Computed values

Sb5GaN4As2 [P31m], on the lattice of In5GaN4As2
functional: SevenNet-0 (machine-learned potential)
lowest zone-center optical phonon frequency (negative if imaginary): -70.73 cm^-1

GeSi₃ [P3m1, no. 156]
functional: DFT (PBEsol)
lowest zone-center optical phonon frequency (negative if imaginary): 80.84 cm^-1

hcp Sc
functional: DFT (PBE)
lowest zone-center optical phonon frequency (negative if imaginary): 133.4 cm^-1

TiTaAl2 [Pmmm]
functional: DFT (PBE)
lowest zone-center optical phonon frequency (negative if imaginary): 86.47 cm^-1

Ge₂CO₂ [I4̄m2, no. 119], +1% biaxial strain parallel to (001), zero out-of-plane strain
functional: PBE+D3
lowest zone-center optical phonon frequency (negative if imaginary): 167.7 cm^-1

In3Ga [Cmmm]
functional: DFT (PBEsol)
lowest zone-center optical phonon frequency (negative if imaginary): 31.87 cm^-1

ZrGeH3 [Cmcm]
functional: PET-OMat-S (machine-learned potential)
lowest zone-center optical phonon frequency (negative if imaginary): -193.7 cm^-1

t-HfO₂
functional: PET-OMat-S (machine-learned potential)
lowest zone-center optical phonon frequency (negative if imaginary): 54.28 cm^-1

Al₃P₂As [P3m1, no. 156], under uniaxial strain of -0.75% in the [0001] direction
functional: SevenNet-0 (machine-learned potential)
lowest zone-center optical phonon frequency (negative if imaginary): 83.62 cm^-1

Na5SrCaP3 [I-4m2]
functional: PET-OMat-S+D3(BJ) (machine-learned potential)
lowest zone-center optical phonon frequency (negative if imaginary): 33.47 cm^-1

Y₂Ge₂O₅ [P3̄m1, no. 164]
functional: rVV10
lowest zone-center optical phonon frequency (negative if imaginary): -184.0 cm^-1

wurtzite AlN [P63mc], -0.75% biaxial strain in the (0001) plane
functional: DFT (PBE)
lowest zone-center optical phonon frequency (negative if imaginary): 234.4 cm^-1
average electronic part of the relative permittivity: 4.523
expt.: unstrained AlN (P63mc): electronic permittivity = 4.6

Nb5Al2C3 [R-3m]
functional: SevenNet-l3i5 (machine-learned potential)
lowest zone-center optical phonon frequency (negative if imaginary): 52.53 cm^-1

Co₆GeSi [P4/mmm, no. 123]
functional: PET-OMat-S (machine-learned potential)
lowest zone-center optical phonon frequency (negative if imaginary): 120.0 cm^-1

RbVCrO₆ [Imma, no. 74]
functional: PET-OMat-S (machine-learned potential)
lowest zone-center optical phonon frequency (negative if imaginary): -487.7 cm^-1

Zr₂PtZn [P4mm, no. 99]
functional: MACE-MPA-0 (machine-learned potential)
lowest zone-center optical phonon frequency (negative if imaginary): 91.16 cm^-1

InS [R3m], on the lattice of InSe
functional: PET-OMat-S+D3(BJ) (machine-learned potential)
lowest zone-center optical phonon frequency (negative if imaginary): 44.24 cm^-1

TiSeTe, nanosheet
functional: PET-OMAD-S (machine-learned potential)
lowest zone-center optical phonon frequency (negative if imaginary): 61.54 cm^-1

In₂GaAsSb₂ [Imm2, no. 44], +3.6% biaxial strain parallel to (010)
functional: DFT (r2SCAN)
lowest zone-center optical phonon frequency (negative if imaginary): 43.82 cm^-1

PtSb [P6₃/mmc, no. 194], cell parameters taken from PtBi
functional: MACE-MPA-0 (machine-learned potential)
lowest zone-center optical phonon frequency (negative if imaginary): 26.15 cm^-1

CdZn3STe3 [Pmm2]
functional: PET-MAD-S 1.6 (machine-learned potential)
lowest zone-center optical phonon frequency (negative if imaginary): 41.02 cm^-1

chalcopyrite MgSiN₂
functional: DFT (PBEsol)
lowest zone-center optical phonon frequency (negative if imaginary): 290.0 cm^-1
average electronic part of the relative permittivity: 4.516
long-wavelength refractive index n∞ averaged over polarisation directions: 2.125
birefringence (ne − no): 0.073

2H-WSe₂, -2.25% biaxial strain parallel to (0001), zero out-of-plane strain
functional: rev-vdW-DF2
lowest zone-center optical phonon frequency (negative if imaginary): 16.63 cm^-1

BaGeO₃ [Amm2, no. 38]
functional: AM05
lowest zone-center optical phonon frequency (negative if imaginary): 93.00 cm^-1

IrSi [P2₁3, no. 198]
functional: DFT (r2SCAN)
lowest zone-center optical phonon frequency (negative if imaginary): 117.9 cm^-1

Ta₃Nb₅P₈ [P3m1, no. 156]
functional: PET-OMat-S (machine-learned potential)
lowest zone-center optical phonon frequency (negative if imaginary): 56.04 cm^-1

TiSi₅N₈ [F4̄3m, no. 216]
functional: GFN1-xTB (tight binding)
lowest zone-center optical phonon frequency (negative if imaginary): 225.8 cm^-1

MoSSe [P-6m2], -0.8% uniaxial strain along [1-100]
functional: DFT (LDA)
lowest zone-center optical phonon frequency (negative if imaginary): 32.37 cm^-1

4H-SiC [P63mc], +1% biaxial strain in the (10-10) plane, other dimensions held
functional: DFT (PBEsol)
lowest zone-center optical phonon frequency (negative if imaginary): 187.8 cm^-1
average electronic part of the relative permittivity: 7.266
expt.: unstrained SiC (4H, P63mc): electronic permittivity = 6.56 (in the basal plane)

HgS [P6₃mc, no. 186]
functional: WC
lowest zone-center optical phonon frequency (negative if imaginary): 18.48 cm^-1

GaTaC2 [P63mc]
functional: DFT (PBE)
lowest zone-center optical phonon frequency (negative if imaginary): 56.13 cm^-1

Al₄Te₂SeS [P3m1, no. 156]
functional: PBE+D3(BJ)
lowest zone-center optical phonon frequency (negative if imaginary): 22.85 cm^-1